First-principles data

gas-phase ion-pair formation e⁻ + PGMEA → CH3CHOC(O)CH3⁺ + CH2OMe⁻ (rearranged) + e⁻, parent molecule: 1-methoxy-2-propyl acetate | B2GP-PLYP-D3(BJ)//ωB97X-D3(BJ) (remark: not checked against measurements) | thermochemical threshold energy at 0 K: 8.33 eV
amorphous In2O3, In atom (bonded to 5 O at 2.04 to 2.55 Å), defect-free, quenched sample 2 | DFT (r2SCAN) (remark: such values missed their lab check, which had only other elements; a learned potential made the glass) | quadrupole coupling C_Q of ¹¹⁵In: 300 MHz | field-gradient asymmetry η: 0.54
σ-Nb2Al | rev-vdW-DF2 | highest phonon frequency, without LO-TO splitting: 385 cm-1 | zero-point energy: 0.038 eV/atom | vibrational entropy at 298 K per mole of formula units: 85.6 J/(mol K)
isolated neutral Os–Pt diatomic system, lowest electronic state identified | scalar-relativistic r²SCAN | highest occupied orbital energy (1.6 Å apart): -4.57 eV | highest occupied orbital energy (1.8 Å apart): -4.56 eV | highest occupied orbital energy (2 Å apart): -4.47 eV | highest occupied orbital energy (2.2 Å apart): -4.48 eV
gas-phase reaction Pd(thd)2 → Pd(thd) + thd, thd: 2,2,6,6-tetramethyl-3,5-heptanedionato | PBE0-D3(BJ) (remark: not checked against measurements) | bond dissociation enthalpy at 298 K: 351.5 kJ/mol | reaction entropy at 298 K and 1 bar: 259 J/(mol K)
elementary step NH3* → NH2* + H* over Mo(110) in the presence of 1.1 adsorbed PhEt molecules per nm², 1.75 nm² cell, PhEt: ethylbenzene | harmonic transition-state theory on rev-vdW-DF2 (remark: this method missed its lab check on clean surfaces' barriers; any barrier to entering the layer is left out) | log10 of the reaction probability per collision from the gas (300 °C, if the layer doesn't block it): -0.3
amorphous Ga-Zn-O with Ga:Zn = 5:1, Ga atom (bonded to 4 O at 1.84 to 1.94 Å), melt-quench model no. 1, without defects | DFT (r2SCAN) (remark: such values missed their lab check; a learned potential made the glass) | quadrupole coupling C_Q of ⁷¹Ga: -12.8 MHz | field-gradient asymmetry η: 0.74
acetic acid adsorbed on chlorinated monoclinic HfO2(-111), with 2.3 terminal Cl and 6.9 bridging Cl per nm², undissociated, 0.76 molecules/nm² | r²SCAN+rVV10 (remark: not checked against measurements) | adsorption energy (negative if bound): -0.68 eV
cyclo[CH(Si)CHCHCHCH] in the adsorbed state on the silicon-terminated (10-11) facet of the hexagonal polymorph of MoSi2 | rev-vdW-DF2 (remark: this method missed its lab check) | formation energy (against SiH4(g), CH4(g) and H2(g)): 4.11 eV
the reaction MoO(NH)(OH)* → Mo(NH)(OH)* + O* on Mo/N-terminated β-Mo2N(001) | harmonic transition-state theory on rev-vdW-DF2 (remark: this method missed its lab check on barriers) | log10 of the forward rate constant in s⁻¹ (200 °C): 3.5 | log10 of the forward rate constant in s⁻¹ (300 °C): 5.2 | log10 of the forward rate constant in s⁻¹ (400 °C): 6.3 | log10 of the backward rate constant in s⁻¹ (300 °C, per site at unit coverages): 6.6
polar orthorhombic HfO2 (space group 29) with a cation-site Ce fraction of 12.5%, film orientation (111), biaxial strain +2%, alloy model: one Hf28Ce4O64 SQS, domain state: single, tensor axes: 1 = long axis, 3 = P direction from the fluorite reference | DFT (r2SCAN) (remark: not checked against measurements) | elastic constant C11: 242 GPa | elastic constant C22: 368 GPa | elastic constant C33: 364 GPa | elastic constant C23: 115 GPa | elastic constant C13: 61 GPa | elastic constant C12: 90 GPa
hydrogen-passivated germanium (110) surface, neutral Sn atom on Ge's site, 1.36 nm² surface cell | RPBE//r²SCAN+rVV10 (remark: r2SCAN+rVV10 missed its lab check) | segregation energy from the sixth atomic layer to the top atomic layer (negative if favourable): 0.01 eV | segregation energy from the sixth atomic layer to the second atomic layer (negative if favourable): -0.06 eV | segregation energy from the sixth atomic layer to the third atomic layer (negative if favourable): -0.02 eV | segregation energy from the sixth atomic layer to the fourth atomic layer (negative if favourable): -0.01 eV
monoclinic P21/c HfO2 co-doped with Y (3.12%) and Nb (3.12%) on the cation sublattice, zero pressure, one Hf30YNbO64 SQS | DFT (LDA) (remark: not checked against measurements) | mean optical permittivity: 5.03
anatase TiO2 with 1 Sr for Ti and 2 Ta for Ti in 16 formula units, lowest arrangement found, stress-free, space group C2, the ideal anatase cell's axes a ≤ b | PBEsol on r²SCAN+rVV10 geometries (remark: this method missed its lab check) | optical permittivity along a: 6.22 | optical permittivity along b: 6.22 | optical permittivity along c: 5.66
Ta (No. 229), Os solute atom at an Ta lattice site, coherent TB on (112),, after a lateral shift from the ideal structure | DFT (r2SCAN) (remark: not checked against measurements) | segregation energy (on the site nearest the fault plane, negative if bound): 0.333 eV | segregation energy (on the lowest site near the fault, negative if bound): 0.116 eV
the aqueous equilibrium [Zr(OH)2(H2O)6]²⁺ + C2H2O4 ⇌ [Zr(C2O4)(H2O)6]²⁺ + 2 H2O, ligand, in any protonation state: oxalate | PBE0-D3(BJ)/SMD//B3LYP-D4 with 12 explicit outer waters (remark: not checked against measurements, and ωB97M-V/SMD's mean absolute error on binding constants is 1.8 log units) | log10 of the equilibrium constant at 25 °C: 9.6
TS1 of Si-N scission by H3PO4(aq) (silicon nitride modeled as the cluster Si(OH)3-NHSi(OH)3), 3 further explicit waters, etchant at 1 mol/L, associative path; at this point: Si-O forms | B3LYP-D4/C-PCM | Si-N distance (bond to the leaving group): 1.888 Å | magnitude of the imaginary frequency: 124 cm-1 | Si-O distance (forming bond): 2.381 Å | angle between the forming bond and the bond to the leaving group: 176 degrees
InGaZnO4 (R3m) with Al on 11.1% of the Zn sites (1.4×10²¹ cm⁻³), crystal with Ga and Zn in separate layers, periodic array of neutral dopants, at the undoped r2SCAN lattice, no spin-orbit coupling | HSE06 on r²SCAN geometries (remark: not checked against measurements) | Fermi level above the conduction band edge (undoped host with as many electrons in jellium): 1.374 eV
cubic ZrP, r2SCAN lattice parameters and atomic positions | LAK + Boltzmann transport with a constant relaxation time (remark: the same calculation in r2SCAN missed its lab check on Hall coefficients for a constant mean free path) | ordinary weak-field Hall coefficient at 295 K (negative if electron-like): -2.06 ×10⁻¹⁰ m³/C
interstitial H at the metastable form of the coincidence interface of IrAl(110) with O-terminated α-quartz SiO2(0001), 1.27 nm² of interface per solute atom, surface cell ratio 10:6, relative rotation 0°, residual SiO2 strain 1.4% / -0.6% | DFT (r2SCAN) (remark: not checked against measurements; an idealized interface, with no sites tried inside the SiO2; the partner has distorted; the clean interface may be only metastable; the host has moments that may be an artifact) | segregation energy from an interstitial site in bulk IrAl (negative if bound) (most stable site): -2.69 eV
Hf substituting for one Rh atom at a depth of 2.2 Å in Rh(111) | rev-vdW-DF2 (remark: this method missed its lab check on pure metals) | substitution energy (Hf taken from solid Hf, Rh returned to solid Rh): -2.98 eV | segregation energy (from the like site 4.3 Å deep, negative if this site is favored): -0.56 eV
gas-phase ligand-exchange reaction TiF4 + Al(CH3)3 → Ti(CH3)F3 + Al(CH3)2F | ωB97M-V//ωB97X-D3(BJ) | Eckart tunneling factor at the highest transition state (100 °C): 1 | Eckart tunneling factor at the highest transition state (200 °C): 1 | Eckart tunneling factor at the highest transition state (300 °C): 1 | Eckart tunneling factor at the highest transition state (400 °C): 1
HfO2:In (Pca2₁, 6.25% cation-site substitution, 1.56% of O sites vacant for charge balance), zero stress, single Hf30In2O63 SQS, lowest-energy unconstrained switching path found, 32 f.u. reversed | HSE06 on r²SCAN+rVV10 geometries (remark: not checked against measurements) | switching barrier: 53.5 meV per formula unit
β-phase Si3N4(0001) with mixed surface termination, 6.0 NH2 plus 6.0 NH per nm², etch step (*N)2(*NH)Si(NH2) + H2O(g) → (*N)2Si(NH2)(OH)···*NH2 (H2O adding across the Si-N back bond (to *NH)), 1.50 nm² surface cell | rev-vdW-DF2//r²SCAN+rVV10 (remark: not checked against measurements) | adsorption energy before reaction (negative if bound): -0.40 eV | reaction energy (from the separated reactants to the product): 0.96 eV